Computed values

Calculations on InAl3As3Sb (Cm) with SevenNet-l3i5+D3(BJ) (machine-learned potential) yield a ΔEf of -0.27 eV/atom.

With TPSS, we obtain for a S-for-N substitution (SN) (next to 2 Ge and 1 Si) in ordered Si0.5Ge2.5N4 (I-4, no. 82) (dopant: S, 12.5%) a calculated widest band gap in the vicinity of the Fermi level of 0.687 eV and a calculated energy separation between the highest filled and lowest empty states of 0.000 eV.

With TPSS, we obtain for CoAlO3(0001) surface (R-3, no. 148) (8.6 Å thick layer) a calculated band gap of 1.64 eV.

Calculations on TiTaC2(10-10) surface (R-3m, no. 166) (3.6 Å thick layer) with GGA-PBEsol yield a work function Φ of 3.73 eV.

Calculations on CsHg2 (Fd-3m, no. 227) with SCAN (remark: doubtful) yield a D(E) averaged from about 0.4 eV below to about 0.4 eV above EF of 0.684 states/eV per atom.

Calculations on Cr3Fe (Fm-3m, no. 225) with r²SCAN (remark: not the ground state; doubtful: it includes the strain energy of another functional's geometry) yield a mixing energy relative to Cr and Fe in the Im-3m structure of 175.3 meV per atom.

With LDA, we obtain for ordered AlP0.25As0.75(010) surface (Cm, no. 8) (10.0 Å thick layer) an ionization potential (IP) of 5.48 eV.

Calculations on fcc Co(001) surface (10.4 Å thick layer) with PW91 (remark: doubtful: it includes the strain energy of another functional's geometry) yield a γ_surf of 2.80 J/m^2. Measurements on Co (Fm-3m) find a mean surface energy of 1.95 J/m² (solid-vapour, near melting point).

With GGA-PBE, we obtain for MoReS2Te2 (Imm2, no. 44) a ΔEf of -0.48 eV/atom.

Calculations on a sheet of SnGeS4 (I41/a) (1 layer) with PBE+D3(BJ) yield a me* of 0.32 m₀.

Calculations on Bi substituting for Se in W2S3Se (Pmn21) (1 in 4) with GGA-PBE (remark: doubtful: the moment doesn't fit the electron count, so bands are partly filled on this k-mesh) yield a cell spin magnetic moment of 0.713 Bohr magnetons and a max. atomic spin moment ms of 0.194 Bohr magnetons.

Calculations on GaVC2(11-20) surface (P3m1, no. 156) (5.1 Å thick layer) with PET-OMAD-S (machine-learned potential) yield a γ_surf of 1.48 J/m^2.

Calculations on Ga substituting for Ge (site 2 of 7) in Ge7Si (P3m1) (14.3% Ga) with GGA-PBEsol (remark: doubtful) yield a cell spin magnetic moment of 0.180 Bohr magnetons and a max. atomic spin moment ms of 0.027 Bohr magnetons.

Calculations on La3Pt3In2Ga (Amm2) with rev-vdW-DF2 yield a D(E) averaged from about 0.4 eV below to about 0.4 eV above EF of 0.639 states/eV per atom.

With PBE+D3(BJ), we obtain for a 2D sheet of Sn5ZnO6 (Pmm2, no. 25) (2L) a cleavage energy Ecl of 0.48 J/m^2.

With TASK, we obtain for ordered ZnS0.75Se0.25 (Pmm2, no. 25) a directionally averaged hole effective mass (harmonic mean) of 0.436 m₀.

With MACE-MPA-0 (machine-learned potential), we obtain for KRb3SeS4 (R3m, no. 160) a ΔEf of -0.67 eV/atom.

With GGA-PBEsol, we obtain for ordered PbS0.5Se0.5 (P4/nmm, no. 129) a V/N of 27.1 Å³/atom.

With HSE03, we obtain for a Ge-for-In substitution (GeIn) (next to 1 Ga and 3 S) in ordered In0.75Ga0.25Se0.5S0.5 (P3m1, no. 156) (dopant: Ge, 16.7%) (remark: doubtful) a cell spin magnetic moment of 0.250 Bohr magnetons and a max. atomic spin moment ms of 0.077 Bohr magnetons.

Calculations on Zn3SSe2(10-10) surface (P63mc, no. 186) (3.4 Å thick layer) with GGA-PBE yield a mean distance to the closest neighbouring atom of 2.339 angstrom, a height difference between the highest and lowest nuclei in the film of 2.035 angstrom and a separation of the closest pair of atoms of 2.268 angstrom.

Calculations on the (100) surface of PtNiGe (Pmmn) (9.8 Å film) with GGA-PBE yield a work function Φ of 4.74 eV.

Calculations on a (10-10)-oriented slab of Ta2C (t ≈ 8 Å, outermost Ta atoms replaced with V) with GGA-PBEsol (remark: doubtful: differences from other cells or methods may come from unequal k-meshes, smearings or other settings) yield a max. atomic spin moment ms of 0.802 Bohr magnetons.

Calculations on an Al-for-Sn substitution (AlSn) in IrSn2 (Fm-3m, no. 225) (1 of 16 replaced) with GGA-PBEsol (remark: doubtful) yield an energy of substitution of -0.32 eV.

With GGA-PBE, we obtain for an As-for-Se substitution (AsSe) (site 4 of 8) in a sheet of ordered Sn0.5Ge0.5Sb2Se4 (dopant: As, 12.5%) a lattice parameter along the a axis of 3.996 angstrom, a b-axis length of 6.995 angstrom, a z_max − z_min of the atomic positions of 10.62 angstrom, an average bond length at the dopant site (3 nearest neighbors) of 2.784 angstrom and a change in the in-plane area per atom of -2.077 %.